* wurtzite MgTe (space group P63mc), (10-10) surface, 7.9 Å film: HSE06@PBE calculated band gap 3.30 eV [lab value: bulk MgTe (β, wurtzite, P63mc): band gap = 3.49 eV (direct)]
* ZrTiSi4(110) (space group No. 22), 6.4 Å film: GGA-PBEsol work function 4.04 eV
* spinel tin nitride, neutral Sn-site vacancy (V_Sn) (4-fold site), 28-atom cell, Sn-rich: LDA (remark: doubtful: it includes the strain energy of another functional's geometry) defect formation energy 8.26 eV
* WMoSi4(100) (space group No. 12), 3.9 Å film: GGA-PBE work function 4.48 eV
* Na6SbBi(11-20) (space group No. 187), 13.4 Å film: HSE calculated smallest direct gap 0.466 eV
* Hf5Zr2N7 (space group Immm): LDA lattice constant a 3.167 Å, lattice constant b 4.483 Å, lattice constant c 22.22 Å
* Cd2SSe(11-20) (space group No. 156), 6.4 Å film: HSE06@PBE electron affinity 3.93 eV
* TiPtSi2 (space group No. 31): GGA-PBE volume 15.5 Å³ per atom
* Sb4Te3S3, 2D sheet: r²SCAN (remark: doubtful: it includes the strain energy of another functional's geometry) energy of mixing from Sb2Te3 and Sb2S3 as such sheets 44.03 meV/atom
* zinc silicon nitride(11-20) (space group No. 156), 4.6 Å film: HSEsol calculated band gap 2.34 eV
* lautite (CuAsS) (space group No. 62), (001)-oriented surface, 10.7 Å film: PBE+D4 work function 4.79 eV
* SrCaAsI (space group No. 25), neutral Sr-site vacancy (V_Sr), 32-atom cell, from the pure elements: GGA-PBEsol defect formation energy 2.53 eV
* CoMnP2(010) (space group No. 31), 15.3 Å film: GGA-PBEsol (remark: doubtful) calculated band gap 0.00 eV
* Cs2HI (space group No. 127): BLYP volume 45.5 Å³ per atom
* GaAl2P2N (space group Imm2), (100) surface, 7.2 Å film: GGA-PBEsol mean distance to the nearest neighbour 2.114 Å, distance between the film's outermost nuclei 6.063 Å, shortest distance between two atoms 1.855 Å
* GeBi2Te4 (space group R3m), sheet, 2 layers: rVV10 (remark: doubtful) work function 4.50 eV